| Compound | Space group | Case | Theory | BEEF-vdW adsorption energy of CO [eV] |
|---|---|---|---|---|
| MgTi4N5 | Immm | (010) surface | BEEF-vdW, on RPBE's structures | -0.47 |